Simulation summary

Task: estimate the r2SCAN result for Ta3Nb3V2N8 (P3m1).
Answer: density of states within about 0.4 eV of the Fermi level 0.105 states/eV per atom